Computed values

## Hf at the Cu(111)/3C-SiC(111) coincidence interface with Si-terminated SiC, on the most open Cu position, 1 solute per 0.72 nm², 13:9 surface-cell ratio, 13.9° in-plane rotation, SiC under -1.4% and -1.4% strain
r2SCAN meta-GGA results
remark: not checked against measurements; an idealized interface, with no sites tried inside the SiC
segregation energy relative to a substitutional site in bulk Cu (negative = favorable segregation): -0.40 eV

## TMS-functionalized α-cristobalite SiO$_2$(101) with 2.4 O-TMS and 2.4 OH per nm², C atom (in a molecule with no bond to the surface; bonded to H, C and N; one of 2 alike) of intact adsorbed 1,3-dimethylimidazol-2-ylidene, adsorbed at a surface density of 0.61 × 10¹⁴ per cm²
r2SCAN ΔSCF on r2SCAN+rVV10 geometries results
remark: not checked against measurements; one of several forms of this termination
core-level C 1s binding-energy shift (relative to C bonded to H, C and N in gaseous IMe): 0.09 eV
initial-state part of the C 1s shift (relative to C bonded to H, C and N in gaseous IMe): 0.88 eV
final-state (screening) part of the C 1s shift (relative to C bonded to H, C and N in gaseous IMe): -0.79 eV

## the aqueous half-reaction [TiOF4]²⁻ + H2O + H⁺ + e⁻ ⇌ [TiF4(OH)(H2O)]²⁻
r2SCAN-D4/SMD//B3LYP-D4 with no outer waters results
remark: the same calculation in ωB97M-V/SMD missed its lab check; the method's mean absolute error on like measurements is 0.26 V
standard potential E° vs. SHE: -1.28 V

## Al(CH$_3$)$_2$Cl on Al$_3$Sc(111) with mixed Al/Sc termination and a Me-amd precoverage of 2.5 per nm², 2.03 nm² cell, Me-amd: N,N'-dimethylacetamidinate
RPBE//rev-vdW-DF2 results
remark: the same calculation in rev-vdW-DF2 missed its lab check on clean surfaces; an adsorbed state may be short-lived; the clean surface's cell may differ in width; it binds differently on the clean surface
adsorption energy penalty vs. the clean surface (positive = weaker binding): 1.32 eV

## heavily titanium-doped 3C-SiC (F-43m, doping concentration 3.0×10²¹ cm⁻³, 6.25% Si-site substitution), periodic dopants in the neutral charge state, lattice vectors of the r2SCAN-relaxed undoped host, spin-orbit effects omitted
TASK on r2SCAN geometries results
remark: the same calculation in HSE06 missed its lab check
theoretical change in the gap between the host-like VBM and CBM on doping: 0.230 eV

## slab of Si(100)-(2×1) with each dimer atom capped by one H and 0.8 caps per nm² subsequently exchanged for I, recoil ejection of SiI from the surface, SiI group with 3 Si–Si bonds to the solid and its Si at 2.29 Å below the outermost atom, launched as a whole with 33.0 eV along the outward normal, 1.18 nm² surface cell, T = 0 K, single trajectory
r2SCAN molecular dynamics results
largest displacement of any substrate atom when the SiI fragment breaks free of the surface: 1.09 Å

## Σ7 (0001) twist grain boundary in hcp Hf
r2SCAN meta-GGA results
remark: may include another fault beside the boundary
minimum Hf-Hf internuclear distance: 2.89 Å

## surface reaction SiH(CH$_3$)$_3$_ads → SiH(CH$_3$)$_2$_ads + CH$_3$_ads on Mo(110) with a Si precoverage of 10.7 × 10¹⁴ atoms/cm², supercell area of 1.12 nm²
RPBE//rev-vdW-DF2 results
apparent activation energy relative to the gas-phase reactant: 1.79 eV

## orthorhombic titanium monosilicide [Pnma], vanadium diffusing by the vacancy mechanism, substituting for Ti, with an Ti vacancy partner, cell setting b < c < a
RPBE on r2SCAN geometries results
remark: not checked against measurements
binding energy of the solute–vacancy pair (positive values mean binding): 0.15 eV

## splitting of RhCl(CO)$_2$* into Rh(CO)$_2$* and Cl* on Si-terminated RhSi(011) in the MnP structure type, indexed with b < a < c, precovered by 12.6 Si per square nanometre, supercell area of 1.58 nm²
harmonic transition-state theory on rev-vdW-DF2 results
remark: this method missed its lab check on clean surfaces' barriers; the saddle has no imaginary mode on a rigid slab; the search may have missed a lower arrangement of the layer; the saddle is mainly another motion than the bond's breaking; may be too fast, as any rise to the separated fragments isn't counted
log10 of the reactive sticking coefficient at 300 °C: 0.0

## bare wurtzite ZnO(10-10), surface Zn atom (bonded to 3 O, and to F of the adsorbate; level with the adsorbate-free surface's top heavy atom) beside the adsorbed product of the step WF6 → WF5* + F*, coverage 0.75 per nm²
PBEsol ΔSCF on r2SCAN+rVV10 geometries results
remark: its lab check passed, but had no case like this; the product may have lower forms
Zn 2p3/2 binding energy shift relative to the substrate peak: 0.23 eV

## Ir interstitial in a-GeO$_2$, charge state q = +2, lowest-energy site per supercell, averaged over supercells
r2SCAN meta-GGA results
remark: a learned potential made the glass
Bader charge of Ir: 1.14 e
total magnetization: 1 μ_B

## W(110)-(2×1) with 0.5 ML of O in threefold hollow sites, surface W atom (bonded to O and 10 W, and to O and Mo of the adsorbate; 1.2 Å below the adsorbate-free surface's top heavy atom) beside reacted MoO2Cl2 (split into ClMoO2 (on W) and Cl (on W)), adsorbed at a surface density of 0.88 × 10¹⁴ per cm²
PBEsol ΔSCF on r2SCAN+rVV10 geometries results
remark: its lab check passed, but had no case like this; other products may be lower
E$_B$(W 4f7/2) (E$_F$ = 0, calibrated to one experimental line): 31.48 eV
W 4f7/2 binding energy shift relative to the substrate peak: 0.08 eV

## short-circuited TiN(111)/AlN(0001)/TiN(111) capacitor with a wurtzite film and Ti-terminated electrodes, 8 cation planes thick, rock-salt TiN strained to fit the film, abrupt single-domain model, with 2/3 N added for each outermost cation at its top interface, polarized toward the top interface
RPBE on r2SCAN+rVV10 geometries results
remark: not checked against measurements; includes any change in the interface's reconstruction
uncorrected E$_{form}$ relative to the stoichiometric interface, with the nitrogen chemical potential set by N$_2$ at 0 K: -1.96 eV per N added

## 2H-MoTe2 [P63/mmc], Li on Mo's site
DD-RSH-CAM results
transition level ε(0/-1) measured from the VBM: 0.29 eV
transition level ε(0/-1) measured down from the CBM: 0.85 eV

## bare hexagonal La$_2$O$_3$(0001), ordered monolayer of the sulfonic acid C18H38O3S (R-SO3H → RSO3* + H*, R = octadecyl, H* on a surface anion), Γ = 4.99 molecules nm⁻², 2/cell
rev-vdW-DF2 results
remark: this kind of calculation missed its lab check; such tilts were far too large; includes a rearrangement of the surface
mean chain tilt from the substrate normal: 39 degrees